| Compound | Space group | Theory | Remark | Photon energy at which absorption reaches 1 per μm [eV] |
|---|---|---|---|---|
| K₄CdP₂ | R-3m, rhombohedral | r2SCAN+rVV10 with independent particles and r2SCAN+rVV10's gap, where absorption reaches 1 per μm | by direct transitions alone, 0.70 eV above the indirect gap | 1.84 |